Within PBE+D3(BJ), ordered MoS0.5SeTe0.5 [P3m1] ([11-20], [0001] shear strain component = +4.5%) is found to have an energy difference ΔE with respect to the unstrained lattice of 2.707 meV per atom and a σ_shear of 0.893 GPa.
In3GaPSb3 [Pmm2] (+1.5% biaxial strain in the (001) plane) was studied in r²SCAN+D3(BJ)-ATM, where its energy difference ΔE with respect to the unstrained lattice equals 3.169 meV per atom and its average in-plane stress (σ_xx + σ_yy)/2 (tensile > 0) equals 1.083 GPa.
Within PET-OMAD-S+D3(BJ) (machine-learned potential), cubic aluminum nitride [F-43m] (-1.6% (001) biaxial strain) is found to have an energy difference ΔE with respect to the unstrained lattice of 4.685 meV per atom and an average in-plane stress (σ_xx + σ_yy)/2 (tensile > 0) of -4.665 GPa.
Al3Pd3Sc2 [P-4m2] (+1.5% (001) biaxial strain) was studied in MACE-MPA-0 (machine-learned potential), where its energy difference ΔE with respect to the unstrained lattice equals 3.278 meV per atom and its average in-plane stress (σ_xx + σ_yy)/2 (tensile > 0) equals 2.063 GPa.
Within MACE-MPA-0 (machine-learned potential), ordered Mg0.25Zn0.75O [Cm] (+1.2% (100) biaxial strain) is found to have an energy difference ΔE with respect to the unstrained lattice of 2.243 meV per atom and an average in-plane stress (σ_xx + σ_yy)/2 (tensile > 0) of 2.379 GPa.
W3Ta2CN4 [P-6m2] (+2% (11-20) biaxial strain) was studied in PET-OMat-S (machine-learned potential), where its energy difference ΔE with respect to the unstrained lattice equals 17.10 meV per atom and its average in-plane stress (σ_xx + σ_yy)/2 (tensile > 0) equals 12.61 GPa.
Within DFT-PBE, InSc5N6 [C2/m] (+0.5% (001) biaxial strain) is found to have an energy difference ΔE with respect to the unstrained lattice of 0.623 meV per atom and an average in-plane stress (σ_xx + σ_yy)/2 (tensile > 0) of 1.871 GPa.
Within BLYP, VNb2Ti2N5 [I4mm] (-2% (100) biaxial strain) (remark: doubtful) is found to have an energy difference ΔE with respect to the unstrained lattice of 11.80 meV per atom.
Within DFT-PBEsol, wurtzite indium antimonide ([0001], [11-20] shear strain component = +0.75%) is found to have an energy difference ΔE with respect to the unstrained lattice of 0.098 meV per atom and a σ_shear of 0.122 GPa.
Within PET-OMat-S (machine-learned potential), TiMoN [I-4m2] (+1.6% biaxial strain in the (001) plane) is found to have an energy difference ΔE with respect to the unstrained lattice of 5.795 meV per atom and an average in-plane stress (σ_xx + σ_yy)/2 (tensile > 0) of 4.561 GPa.
An ultrathin sheet of ordered W0.5Mo0.5Te2 (in-plane ε_xx = ε_yy = -1%) was studied in PET-OMat-S (machine-learned potential), where its energy difference ΔE with respect to the unstrained lattice equals 2.438 meV per atom and its average in-plane stress (tensile positive) equals -1.103 N/m.
AlGa2P2As [P3m1] (uniaxial strain ε = -1% along [1-100]) was studied in MACE-MPA-0 (machine-learned potential), where its energy difference ΔE with respect to the unstrained lattice equals 0.731 meV per atom and its axial stress under uniaxial loading (tensile positive) equals -1.070 GPa.
GaLiAsCl [I212121] (+2% (010) biaxial strain) was studied in DFT-PBEsol, where its energy difference ΔE with respect to the unstrained lattice equals 2.163 meV per atom and its average in-plane stress (σ_xx + σ_yy)/2 (tensile > 0) equals 0.807 GPa.
Within PET-OMAD-S (machine-learned potential), Be2PbGe2 [P4/nmm] (ε = +4.5% along [100], all other strain components zero) is found to have an energy difference ΔE with respect to the unstrained lattice of 10.19 meV per atom and an axial stress under uniaxial loading (tensile positive) of 4.060 GPa.
Li4NaF5 [I4/mmm] (+1.12% shear strain between [001] and [100]) was studied in PET-OMAD-S+D3(BJ) (machine-learned potential), where its energy difference ΔE with respect to the unstrained lattice equals 0.144 meV per atom and its σ_shear equals 0.452 GPa.
monoclinic zirconium dioxide [P21/c] (+1.5% (001) biaxial strain) was studied in DFT-PBE, where its energy difference ΔE with respect to the unstrained lattice equals 5.678 meV per atom and its average in-plane stress (σ_xx + σ_yy)/2 (tensile > 0) equals 5.219 GPa.